Calculations on Be2Al2SnO7 in R32 with r2SCAN+rVV10 yield a calculated electronic band gap of 3.43 eV.

With r2SCAN+U, we obtain for rhombohedral FeMnSr₂O₆ in R3m, rhombohedral a calculated smallest direct band-gap energy Eg,dir of 0.88 eV.

With HSE (33% exact exchange) defect and phase energies in mass action, we obtain for ZnTe, doped with 10^16.15 cm⁻³ As, grown at 550 °C with anion share 0.5 a supersaturation Δμ of -0.645 eV.

Calculations on mixed H/SH-terminated Si(111) (H:SH = 2:1) with our DFT code (r2SCAN) yield an electron affinity energy of 4.26 eV.

With PBE, we obtain for a (001)-oriented surface of tetragonal Tc₂CsP₂ in I4/mmm, tetragonal a surface formation energy of 0.25 J/m2.

With r2SCAN+rVV10, we obtain for orthorhombic CrLaSe₃ in Pnma, orthorhombic a maximum on-site magnetic moment of 2.89 μB, a μ_0M_s of 0.00 T and a min(E_non-FM) − EFM of -3 meV per magnetic atom.

With VASP (LDA), we obtain for 30 nm Ga-doped Ge (2×10¹⁹ cm⁻³) on P-doped Ge (1×10¹⁷ cm⁻³), annealed at 550 °C for 10000 s a N_active at the surface of 2.00 10¹⁹ cm⁻³.

With r²SCAN, we obtain for KIr2Ge2 in I4/mmm a cell volume per atom of 19.7 Å3/atom.